First-principles data

| Compound | Space group | Case | Functional | Theoretical E_g [eV] | experiment |
|---|---|---|---|---|---|
| Sr-Ag-Al compound SrAg2Al2 | I4/mmm | (100) facet, t_film = 8.7 Å | HISS | 0.00 | - |
| Sr2RuH6 (strontium ruthenium hydride) | Fm-3m | (111) facet, t_film = 13.0 Å | HSE06 | 3.39 | - |
| CsAgS3 (cesium silver sulfide) | C2/c | - | HSE06 | 2.46 | - |
| ordered Mg0.25Cd0.5Hg0.25Te (11-20) surface | R3m | t_film = 9.2 Å | HSE06 | 2.06 | - |
| Zn3TeSe2 | I212121 | - | HSE06 | 1.50 | - |
| Cr4SnS8 (chromium tin sulfide) | F-43m | (110) facet, t_film = 10.6 Å | PBEsol | 0.00 | - |
| PtCu4 | I4/m | (001) surface, 7.4 Å film | r2SCAN | 0.00 | - |
| CdSe (cadmium selenide) | P42/mnm | - | HSEsol | 1.53 | CdSe (phase not stated): band gap 1.74 eV (bulk material) |
| La2Sc2Sb2P (100) surface | I4/mmm | t_film = 7.2 Å | r2SCAN+SOC | 0.00 | - |
| V2WB6 (vanadium tungsten boride) | P6/mmm | (10-10) facet, t_film = 18.1 Å | PBEsol | 0.00 | - |
| Au-Cu compound AuCu4 | Immm | (010) facet, t_film = 5.3 Å | HSE06 | 0.00 | - |
| PtCuZn3 | C2/c | (001) surface, 6.5 Å film | HISS | 0.00 | - |